Computed values

Al2CO (P-4m2)
functional: PBEsol on HSE06 bands + SOC
remark: doubtful
μ_h (∥ c, 300 K): 11.19 cm² V⁻¹ s⁻¹